DFT results

r2SCAN on HSE06 geometries run on wurtzite gallium nitride, Li_Ga-In_Ga, charge -1, spin 1/2, about Cs symmetry, nucleus: Ga with 4 N at 1.93 to 1.97 Å, 1.94 Å from the atom with the most spin finished: e²qQ/h for ⁶⁹Ga = 15.2 MHz, Voronoi spin population of the atom = -0.008 electrons